According to GGA-PBE, CeMoO4Cl [Pc, #7] has a magnetic moment of 0.14 Bohr magnetons per atom.

According to BLYP, η-carbide-type Ti4Ni2O has a lattice constant a of 11.455 Å. When it is measured, a = 11.3 Å (E9_3).